Computed values

compound  space group  functional  rigidity modulus [GPa]  Young's modulus E [GPa]  ν  ρ [g/cm³]  bulk modulus B [GPa]  AU
SrSiF  R-3m, rhombohedral  r²SCAN  41.8  103  0.24  3.71  64.6  0.25
La4As3S  Cmmm, orthorhombic  r2SCAN+rVV10  45.2  113  0.25  5.94  75.4  0.99
Al6Mn6Sc  Imm2, orthorhombic  r²SCAN  79.2  184  0.16  4.54  91.1  0.14
BaZrZn4  P6/mmm  r²SCAN  29.4  75.9  0.29  6.11  59.4  2.1
Ga12AgY4  Im-3m, cubic  r²SCAN  47.2  118  0.25  6.69  80.3  0.10
Zn2CoFe  P4mm, tetragonal  r²SCAN  66.9  172  0.29  8.14  133  1.7
Sn2Al3ZnCa3  P-62m, hexagonal  r²SCAN  35.8  88.0  0.23  4.00  54.3  0.26
Ca2GeN2  P42/mbc, tetragonal  r²SCAN  60.1  146  0.22  3.85  86.1  0.01